[r2SCAN+rVV10 on rev-vdW-DF2 geometries] clean (110) facet of NiAl, ordered monolayer of the alkyne C20H38 (R-C≡CH → RCC* + ½ H2, R = octadecyl) (remark: this kind of calculation missed its lab check): packing density with the lowest energy per molecule (out of 3.46 and 4.33) = 4.33 molecules/nm²
[optB88-vdW on rev-vdW-DF2 geometries] clean (101̄0) facet of GaN, ordered monolayer of the phosphonic acid C7H9O3P (R-PO(OH)2 → RPO3H* + H*, R = benzyl, H* on a surface anion) (remark: this kind of calculation missed its lab check; at one density or more, protons moved, so the layer isn't quite the equation's product): packing density with the lowest energy per molecule (out of 2.43, 3.04 and 4.06) = 2.43 molecules/nm²
[optB88-vdW on rev-vdW-DF2 geometries] bare α-Al2O3(1-102), ordered monolayer of the thiol C6H6S (R-SH → RS* + H*, R = phenyl, H* on a surface anion) (remark: this kind of calculation missed its lab check): packing density with the lowest energy per molecule (out of 2.74 and 4.11) = 2.74 molecules/nm²
[r2SCAN+rVV10 on rev-vdW-DF2 geometries] bare tetragonal SrTiO3(001), SrO-ended, ordered monolayer of the alcohol C12H26O (R-OH → RO* + H*, R = dodecyl, H* on a surface anion) (remark: this kind of calculation missed its lab check): packing density with the lowest energy per molecule (out of 3.3 and 4.95) = 3.30 molecules/nm²